First-principles data

PBEsol predicts that SrCaGe (F4̄3m) (remark: without LO-TO splitting) has a highest optical phonon frequency at Γ of 157 cm^-1. HSE06 gives CaPb3Ag4Bi4 (Cm) (remark: doubtful: it includes the strain energy of another functional's geometry) a mixing enthalpy with respect to P63mc CaAgBi and P63mc PbAgBi of 12.71 meV/atom. HSEsol predicts that SrZn₅ (P6/mmm) has a DOS near E_F (about ±0.4 eV) of 0.324 states/eV per atom. LDA gives SnSi₄ (Cm) a calculated gap between the highest occupied and lowest unoccupied levels of 0.000 eV.